First-principles data

## LuPd2Si [Pnma]
N12 results
density of electronic states g(E) within roughly 0.4 eV on either side of the Fermi level: 0.385 states/eV per atom

## Y3Cu2Ga7 [R-3m], neutral B interstitial (B_i), 48-site supercell
HSE06 results
density of electronic states g(E) within roughly 0.4 eV on either side of the Fermi level: 0.264 states/eV per atom

## Ir2Co8NiPt [C2]
PBEsol results
density of electronic states g(E) within roughly 0.4 eV on either side of the Fermi level: 1.326 states/eV per atom
spin polarization near E_F: -29.57 %
largest atomic spin magnetic moment: 1.700 Bohr magnetons
energy of mixing ΔE_mix (reference states: IrCo4Ni and IrCo4Pt, both in space group C2): 2.866 meV atom⁻¹

## NiCo2Ge2 [P-6m2], Au substitutional on Ni (AuNi), substituted fraction x = 1/6
PBEsol results
remark: not the ground state
density of electronic states g(E) within roughly 0.4 eV on either side of the Fermi level: 0.924 states/eV per atom
spin polarization near E_F: -33.46 %
total magnetic moment per cell: 6.6 Bohr magnetons
largest atomic spin magnetic moment: 1.034 Bohr magnetons

## BaMg2AgGa [I4mm]
HSEsol results
density of electronic states g(E) within roughly 0.4 eV on either side of the Fermi level: 0.547 states/eV per atom

## Pt3Se4Te2 [R3], As substitutional on Te (AsTe) (site 2 of 2), substituted fraction x = 1/8
optB88-vdW results
density of electronic states g(E) within roughly 0.4 eV on either side of the Fermi level: 0.313 states/eV per atom

## TiNH [P4/nmm]
MS0 results
density of electronic states g(E) within roughly 0.4 eV on either side of the Fermi level: 0.174 states/eV per atom

## HfNbNiGe2 [C2/m], W substitutional on Hf (WHf), substituted fraction x = 1/6
r2SCAN results
remark: doubtful: the average over energy may be far from the value at the Fermi level itself, and can even change the other way
density of electronic states g(E) within roughly 0.4 eV on either side of the Fermi level: 0.460 states/eV per atom